Calculated properties

With r2SCAN on r2SCAN+rVV10 geometries, we obtain for a C atom (in CH5AlN; bonded to 3 H and Al) of the adsorbed product of the step O-AlMe2* + NH3 → O-AlMe(NH2)* + CH4 (earlier: AlMe3 monomer binds at O-H and loses Me as CH4) on SiO2(101) (α-cristobalite, single SiOH: 4.9 nm⁻²) (at a coverage of 0.61/nm²) (remark: the product may have lower forms) an initial-state Bader charge of C (no core hole) of -0.75 e, a QTAIM charge of C in the presence of the core hole, including the hole's charge of -1.37 e and a gain in QTAIM electron population of the adsorbate due to the core hole (exaggerates the charge transfer) of 0.10.
Calculations on a C atom (in C5H13O2Si; bonded to 3 H and O; 3.2 Å above the adsorbate-free surface's top heavy atom) of the adsorbed product of the step N-H* + Si(nPr)(OMe)3 → N-Si(nPr)(OMe)2* + MeOH on β-Si3N4(0001) termination carrying 6.0 NH2 + 6.0 NH per nm² (at a coverage of 0.67/nm²) with r2SCAN on r2SCAN+rVV10 geometries (remark: the product may have lower forms) yield an initial-state Bader charge of C (no core hole) of 0.49 e, a QTAIM charge of C in the presence of the core hole, including the hole's charge of -0.56 e and a gain in QTAIM electron population of the adsorbate due to the core hole (exaggerates the charge transfer) of 0.10.
With r2SCAN on r2SCAN+rVV10 geometries, we obtain for a C atom (in C2H6Ga; bonded to 3 H and Ga; one of 2 alike) of reacted GaMe3 (split into C2H6Ga (on Si) and CH3 (on Si)) on (2×1)-reconstructed Si(100) surface with each dimer atom capped by one F (at a coverage of 0.85/nm²) (remark: other products may be lower) an initial-state Bader charge of C (no core hole) of -0.39 e, a QTAIM charge of C in the presence of the core hole, including the hole's charge of -1.24 e and a gain in QTAIM electron population of the adsorbate due to the core hole (exaggerates the charge transfer) of 0.30.
With r2SCAN on r2SCAN+rVV10 geometries, we obtain for a C atom (bonded to H and 2 O) of intact adsorbed HCOOH on bare, unpassivated (100) TiN (at a coverage of 0.86/nm²) (remark: at best metastable, as a reacted form is lower) an initial-state Bader charge of C (no core hole) of 1.63 e, a QTAIM charge of C in the presence of the core hole, including the hole's charge of 0.34 e and a gain in QTAIM electron population of the adsorbate due to the core hole (exaggerates the charge transfer) of 1.09.
Calculations on a C atom (bonded to 3 H and Si; one of 2 alike) of intact adsorbed SiMe2(NMe2)2 on fluorinated monoclinic HfO2(-111), with 18.3 F per nm² (coverage 0.76 per nm²) with r2SCAN on r2SCAN+rVV10 geometries (remark: the surface is metastable, as it has a lower form; a bond of the surface opens) yield an initial-state Bader charge of C (no core hole) of -0.79 e, a QTAIM charge of C in the presence of the core hole, including the hole's charge of -1.39 e, a gain in QTAIM electron population of the adsorbate due to the core hole (exaggerates the charge transfer) of 0.08 and a spread of the C 1s initial-state shifts across like atoms (highest minus lowest) of 0.25 eV.
With r2SCAN on r2SCAN+rVV10 geometries, we obtain for a C atom (bonded to H and 2 C, and to W of the surface; C-C 1.43 to 1.47 Å, C-surface W 2.20 Å; one of 3 alike) of intact adsorbed benzene on bare W(110) (coverage 0.88 per nm²) an initial-state Bader charge of C (no core hole) of -0.20 e, a QTAIM charge of C in the presence of the core hole, including the hole's charge of -1.29 e and a gain in QTAIM electron population of the adsorbate due to the core hole (exaggerates the charge transfer) of 0.85.
Calculations on a C atom (in C14H17Ru; bonded to 2 H and 2 C; one of 2 alike) of the adsorbed product of the step Ru(EtCp)2 → C14H17Ru* + H* (Ru(EtCp)2 dissociates at a C-H bond of an ethyl's CH3) on adsorbate-free Ru (0001) facet (at a coverage of 0.99/nm²) with r2SCAN on r2SCAN+rVV10 geometries (remark: the product may have lower forms) yield an initial-state Bader charge of C (no core hole) of 0.05 e and a spread of the C 1s initial-state shifts across like atoms (highest minus lowest) of 0.14 eV.
Calculations on a C atom (bonded to 3 H and O; one of 4 alike) of intact adsorbed Hf(OMe)4 on (0001)-oriented 4H-SiC with a single OH attached to every outermost silicon atom (at a coverage of 1.02/nm²) with r2SCAN on r2SCAN+rVV10 geometries (remark: an idealized termination) yield an initial-state Bader charge of C (no core hole) of 0.52 e, a QTAIM charge of C in the presence of the core hole, including the hole's charge of -0.57 e, a gain in QTAIM electron population of the adsorbate due to the core hole (exaggerates the charge transfer) of 0.11 and a spread of the C 1s initial-state shifts across like atoms (highest minus lowest) of 0.10 eV.
With r2SCAN on r2SCAN+rVV10 geometries, we obtain for a C atom (bonded to 3 H and Al, and to Mo of the surface) of intact adsorbed AlMe3 on Mo(110), with half a layer of O in threefold hollows (2×1) (coverage 0.89 per nm²) (remark: at best metastable, as a reacted form is lower) an initial-state Bader charge of C (no core hole) of -0.73 e, a QTAIM charge of C in the presence of the core hole, including the hole's charge of -1.38 e and a gain in QTAIM electron population of the adsorbate due to the core hole (exaggerates the charge transfer) of 0.46.
With r2SCAN on r2SCAN+rVV10 geometries, we obtain for a C atom (bonded to 2 H and O, and to Cu of the surface) of intact adsorbed HCHO on adsorbate-free Cu (111) facet (at a coverage of 1.14/nm²) an initial-state Bader charge of C (no core hole) of 0.48 e, a QTAIM charge of C in the presence of the core hole, including the hole's charge of -0.53 e and a gain in QTAIM electron population of the adsorbate due to the core hole (exaggerates the charge transfer) of 0.96.
Calculations on a C atom (in CH3; bonded to 3 H, and to Ir of the surface; one of 2 alike) of reacted InMe3 (split into CH3In (on Ir) and 2 × CH3 (on Ir)) on adsorbate-free Ir (111) facet (at a coverage of 0.98/nm²) with r2SCAN on r2SCAN+rVV10 geometries (remark: other products may be lower) yield an initial-state Bader charge of C (no core hole) of -0.14 e, a QTAIM charge of C in the presence of the core hole, including the hole's charge of -1.11 e, a gain in QTAIM electron population of the adsorbate due to the core hole (exaggerates the charge transfer) of 0.74 and a spread of the C 1s initial-state shifts across like atoms (highest minus lowest) of 0.11 eV.
With r2SCAN on r2SCAN+rVV10 geometries, we obtain for a C atom (in C2H5; bonded to 2 H and C, and to Ga of the surface) of reacted GaEt3 (split into C4H10Ga (on O) and C2H5 (on Ga)) on clean amorphous InGaZnO4 (at a coverage of 0.86/nm²) (remark: one small patch, and a learned potential made the glass; other products may be lower) an initial-state Bader charge of C (no core hole) of -0.32 e, a QTAIM charge of C in the presence of the core hole, including the hole's charge of -1.20 e and a gain in QTAIM electron population of the adsorbate due to the core hole (exaggerates the charge transfer) of 0.41.